DFT results

formula	symmetry	method	formation energy per atom [eV/atom]
ordered Mg₀.₈Hg₀.₂S	R3m, no. 160	BLYP	-1.4